HSE predicts that Sc2BiSbO8 (Cmmm) has a calculated band gap of 2.2 eV.
HSE predicts that a (101) slab of BaMn2Ge2 (No. 139) (11.5 Å slab) has a calculated band gap of 0.0 eV.
GGA-PBEsol predicts that a (10-10) film of Rb2NaRhBr6 (about 13 Å thick (on the ordered crystal's own axes), with K for the outermost Rb) has a calculated band gap of 1.6 eV.
r²SCAN predicts that the (11-20) surface of Pt2CuZn (R-3m) (5.5 Å film) has a calculated band gap of 0.0 eV.
TM gives a (110) slab of PdCu2Al (No. 216) (4.2 Å slab) a calculated band gap of 0.0 eV.
r²SCAN gives a (100) slab of Zr4Zn2S (No. 12) (8.9 Å slab) a calculated band gap of 0.0 eV.
HSE predicts that Fe2PdNi6 (C2/m) has a calculated band gap of 0.0 eV.
Measurements on bulk PbO2 (β, P42/mnm) find an optical gap of 1.7 eV. GGA-PBEsol gives the (010) surface of α-PbO2 (Pbcn) (14.8 Å film) a calculated band gap of 0.2 eV.
HISS gives Sc4GaC2Bi (No. 187) a calculated band gap of 0.0 eV.
TASK gives a (110) slab of KAgC2 (No. 123) (14.9 Å slab) a calculated band gap of 3.5 eV.
HSE12s gives a (10-10) slab of FeCo5 (No. 164) (13.6 Å slab) a calculated band gap of 0.0 eV.
HSEsol gives TiNbCo2Cu (No. 26) a calculated band gap of 0.0 eV.